DFT results

Within r2SCAN on HSE06 geometries, S on O's site next to S on O's site in monoclinic HfO2 in P21/c (charge +1, spin 1/2, on the O site with 3 Hf at a mean 2.08 Å and the O site with 3 Hf at a mean 2.08 Å, about C1 symmetry, nucleus: S with 4 Hf at 2.40 to 3.08 Å and 1 S at 2.54 Å, part of the defect, 2.54 Å from the atom with the most spin) (remark: this charge is never the stable one) is found to have an e²Qq/h of ³³S of -17.7 MHz and a local spin population from Voronoi analysis of 0.289 electrons.

The vacancy-S pair (V_Al–S_N) in w-aluminum nitride (charge 0, spin 1, about Cs symmetry, nucleus: S with 3 Al at 2.25 Å, part of the defect, 2.98 Å from the atom with the most spin) was studied in PBEsol on HSE06 geometries, where its e²Qq/h of ³³S equals 4.25 MHz and its local spin population from Voronoi analysis equals 0.102 electrons.

Within HSE06, S on N's site next to a vacancy of N in wurtzite GaN in P63mc (charge +1, spin 1/2, about C1 symmetry, nucleus: S with 4 Ga at 2.26 to 2.34 Å, part of the defect, 3.61 Å from the atom with the most spin) is found to have an e²Qq/h of ³³S of -3.39 MHz, a quadrupole asymmetry parameter of 0.32, a local spin population from Voronoi analysis of 0.000 electrons and a PAW-sphere p spin population of the atom of -0.002 electrons.

Ga on Si's site next to S on O's site in alpha-quartz SiO2 in P3221 (charge +2, spin 1/2, about C1 symmetry, nucleus: S with 1 O at 1.58 Å and 1 Si at 2.35 Å, part of the defect and with the most spin) was studied in PBEsol on HSE06 geometries (remark: the sign means little, as η is near 1), where its e²Qq/h of ³³S equals -36.3 MHz.

Within r2SCAN on HSE06 geometries, S on As's site next to interstitial H in zinc-blende GaAs in F-43m (charge +1, spin 1/2, about C3v symmetry, nucleus: S with 1 H at 1.60 Å and 3 Ga at 2.45 Å, part of the defect and with the most spin) (remark: this charge is never the stable one) is found to have an e²Qq/h of ³³S of -3.98 MHz and a local spin population from Voronoi analysis of 0.324 electrons.

Within PBEsol on HSE06 geometries, S substituting for O (S_O) in rock salt magnesia (charge +1, spin 1/2, about D2h symmetry, nucleus: S with 6 Mg at 2.31 to 2.33 Å, part of the defect and with the most spin) is found to have an e²Qq/h of ³³S of -25.9 MHz and a local spin population from Voronoi analysis of 0.344 electrons.

Within DD-PBE0 on HSE06 geometries, vanadium substituting for Si neighboring S substituting for C in 4H-silicon carbide (4H polytype, charge 0, spin 3/2, on the quasi-cubic site of C and the quasi-cubic site of Si, about Cs symmetry, nucleus: S with 3 Si at 2.17 Å and 1 V at 2.30 Å, part of the defect, 2.3 Å from the atom with the most spin) is found to have an e²Qq/h of ³³S of 7.97 MHz and a local spin population from Voronoi analysis of 0.075 electrons.

S substituting for O (S_O) in wurtzite zinc(II) oxide (charge +1, spin 1/2, about C1 symmetry, nucleus: S with 4 Zn at 2.26 to 2.28 Å, part of the defect and with the most spin) was studied in HSE06 (remark: this charge is never the stable one; not fully relaxed; probably depends on the cell's size; sensitive to the k-mesh), where its e²Qq/h of ³³S equals -20.6 MHz, its quadrupole asymmetry parameter equals 0.02, its local spin population from Voronoi analysis equals 0.290 electrons, its s-orbital spin population in the atom's PAW sphere equals 0.005 electrons and its PAW-sphere p spin population of the atom equals 0.197 electrons.

Within PBEsol on HSE06 geometries, the S-N pair (S_P–N_P) in zinc blende gallium(III) phosphide in F-43m (charge 0, spin 1/2, about Cs symmetry, nucleus: S with 4 Ga at 2.40 to 2.59 Å, part of the defect, 2.59 Å from the atom with the most spin) (remark: this charge is never the stable one) is found to have an e²Qq/h of ³³S of 5.17 MHz and a local spin population from Voronoi analysis of 0.050 electrons.

Within DD-PBE0 on HSE06 geometries, S substituting for O (S_O) in monoclinic zirconium oxide (charge +1, spin 1/2, on the O site with 3 Zr at a mean 2.09 Å, about C1 symmetry, nucleus: S with 2 O at 2.34 to 2.60 Å and 4 Zr at 2.45 to 2.94 Å, part of the defect and with the most spin) (remark: this charge is never the stable one) is found to have an e²Qq/h of ³³S of -31.7 MHz and a local spin population from Voronoi analysis of 0.542 electrons.